r2SCAN meta-GGA run on Al2Pt4ZrHf [No. 187] finished: average Bader charge of Hf = 1.96 e, average Bader charge of Zr = 1.90 e, average Bader charge of Pt = -1.98 e, average Bader charge of Al = 2.02 e
r2SCAN+U+rVV10 run on MnRbCsCl4 [No. 11] finished: largest sphere-integrated spin magnetic moment = 4.28 μ_B
r2SCAN+rVV10 shifted to the HSE06 gap run on KRbSiS3 [No. 12] finished: direct absorption edge (α = 1 μm⁻¹) = 4.42 eV, theoretical blueshift of the absorption onset from the bandgap = 0.58 eV, direct absorption edge (α = 10 μm⁻¹) = 4.97 eV, direct-transition absorption coefficient α(589 nm) = 0.00 per μm, ideal solar conversion efficiency of a 0.5 micron thick PV cell without phonon-assisted absorption = 0.0 %
r2SCAN+U run on 1T-MnLi2O2 finished: average on-site plus induced spin moment μs per Mn = 5 μ_B
r2SCAN+U run on KCoTeO6 [P312] finished: K 3p orbital occupancy per atom = 6.0, potassium 3p band centre (filled states only, valence band top at zero) = -10.46 eV, Co 3d orbital occupancy per atom = 6.8, cobalt 3d band centre (filled states only, valence band top at zero) = -4.34 eV, Te 5s orbital occupancy per atom = 0.7, tellurium 5s band centre (filled states only, valence band top at zero) = -8.96 eV
r2SCAN meta-GGA run on CuMn2Ge [No. 123] (remark: metallic, and in good metals electrons carry most of the heat) finished: Pugh's ductility index (B/G) = 1.62, longitudinal speed of sound = 4.98 km/s, transverse acoustic velocity = 2.89 km/s, average sound speed v_avg = 3.21 km/s, θD = 400 K, theoretical minimum κL = 1.0 W/mK
r2SCAN meta-GGA run on Cr2CoSe3S [No. 8] finished: band-gap shift per unit pressure = -40.3 meV/GPa, theoretical slope of Eg versus the natural logarithm of volume = 2.69 eV, theoretical volume deformation potential of the minimum direct band gap = 1.44 eV, normalized volume derivative of the magnetic moment, (V/M)(dM/dV) = 0.43, modulus of hydrostatic compression = 66.6 GPa
r2SCAN meta-GGA run on RhMn4Ti5 [No. 123] finished: normalized volume derivative of the magnetic moment, (V/M)(dM/dV) = 5.37, modulus of hydrostatic compression = 123 GPa